Simulation summary

Sb2SSeTe in R3m was studied in MACE-MPA-0+D3(BJ) (machine-learned potential), where its Voigt–Reuss–Hill shear modulus equals 18.70 GPa, its VRH-averaged elastic modulus E equals 49.17 GPa, its C11 equals 75.23 GPa, its C12 equals 30.04 GPa, its C13 equals 34.15 GPa and its C33 equals 54.60 GPa.
Cd10Hg2SeSTe10 in P1 was studied in DFT-HSE06, where its calculated energy gap equals 1.1 eV.
BN in P-6m2 was studied in DFT (LDA), where its heat of formation equals -1.5 eV/atom. Measurements on BN (phase not stated) find a formation enthalpy of -252 kJ/mol (298 K).
Within DFT-PBE, a (001) film of MnP (about 9 Å thick, with As for the outermost P) is found to have a net magnetization of 0.9 Bohr magnetons per atom.